Calculated properties

1H-WSe2 monolayer, free-standing, with two side-by-side Se vacancies in the upper Se plane and one Co atom, at the transition state for passing through / r²SCAN+rVV10 / height relative to the layer mid-plane (negative below): -3.56 Å / Bader charge on the Co atom: 0.30 e / Hirshfeld atomic spin moment, Co: 2.47 Bohr magnetons / M_tot: 3 Bohr magnetons / shortest Co–Se distance d_min: 2.44 Å / distortion energy of the sheet: 0.02 eV
clean ruthenium (0001) surface, reaction Ru(chd)(CO)3 → Ru(chd)(CO)2* + CO* (Ru(chd)(CO)3 = tricarbonyl(1,3-cyclohexadiene)ruthenium) at a full inhibitor layer of pyridine (bound by pyridine → pyridine*; 2.5 per nm²), 1.57 nm² cell / r²SCAN+rVV10 (remark: the inhibitors move aside, over an unknown barrier) / qB(reacting C, TS) from Bader charge analysis: 0.67 e
Pt(cyclo[CH2CH2CHCHCH2CHCHCH]) adsorbed on Si-terminated PtSi(011) (axes b < a < c) / rev-vdW-DF2 / net charge of the adsorbed species by Bader analysis: -1.15 e / ΔΦ_ads at an area of 1.58 nm² per adsorbate: -0.79 eV / upper end of the adsorbate's harmonic vibrational spectrum: 3046 1/cm
initially bare amorphous InGaZnO4, after adsorbing 6.0 HF per nm², 1.16 nm² cell / HSE06//r²SCAN+rVV10 (remark: a rebuilt layer, which a real surface needn't reach; one patch of a glass that a learned potential made) / VBM of the upper half of the slab vs. vacuum: -7.53 eV / conduction band edge of the slab's upper half on the absolute (vacuum) scale: -4.08 eV
α-cristobalite SiO2(101) with 2.4 OSiMe3 and 2.4 OH per nm², intact adsorbed AlMe2Cl, coverage 0.61 per nm² / r²SCAN on r²SCAN+rVV10 geometries (remark: one of several forms of this termination) / E_vac(with adsorbate) − E_vac(without adsorbate): 0.32 eV
non-crystalline In–Ga–Zn oxide with [In]:[Ga]:[Zn] = 2:1:2, Zn atom (bonded to 4 O; 2.72 Å from the defect) at interstitial H (charge -1; as a hydroxyl; nearest metals Zn at 2.4 Å, In at 2.5 Å, Zn at 2.7 Å, Zn at 2.7 Å and In at 2.9 Å) / HSE06 on r²SCAN geometries (remark: such values missed their lab check; a learned potential made the glass; metals trap two of the electrons, and in HSE06 such forms are almost never as stable as charge +1; includes a lasting rearrangement of the glass) / ⁶⁷Zn C_Q: 13.8 MHz
reaction MoCp(NO)* → Mo(NO)* + (Cp)* on Mo(321) / RPBE//rev-vdW-DF2 (remark: this method puts whole depositions too far uphill; a ligand is bound by another atom than usual) / reaction energy E_rxn, non-interacting separate adsorbates: -0.77 eV
orthorhombic nickel monosilicide (Pnma), Ge replacing Ni (GeNi), rich limits set by the pure elements or spontaneous vacancies, ignoring other compounds / r2SCAN (remark: not checked against measurements) / solution energy of Ge under Ni-rich conditions, relative to bulk Ge: 3.64 eV / solution energy of Ge under Si-rich conditions, relative to bulk Ge: 2.70 eV
antipolar orthorhombic (Pbca) HfO2, clamped to the polar phase's (101) plane at -3% biaxial strain, in its own lowest orientation / PBEsol (remark: not checked against measurements) / energy relative to the polar orthorhombic Pca2_1 film: -30.9 meV per formula unit
an isolated pair of neutral Ca and Pd atoms, lowest electronic state found, relative to the separate atoms / scalar-relativistic PBE0 (remark: not checked against measurements) / interaction energy at a separation of 2 Å: -1.452 eV
sinoite (disilicon dinitride oxide), H interstitial (H_i), net spin 1 μB at charge 0 and 0 μB at charge -1 / r2SCAN (remark: one charge is never the lowest (negative U); this method missed its lab check) / (0/-) thermodynamic transition level above the valence band edge: 2.61 eV / (0/-) thermodynamic transition level below the conduction band edge: 3.02 eV
reaction Al(EtCp)I* → Al(EtCp)* + I* on Al/Ir-terminated IrAl(110) / r²SCAN+rVV10//rev-vdW-DF2 (remark: this method puts whole depositions too far uphill) / reaction energy E_rxn, non-interacting separate adsorbates: -0.10 eV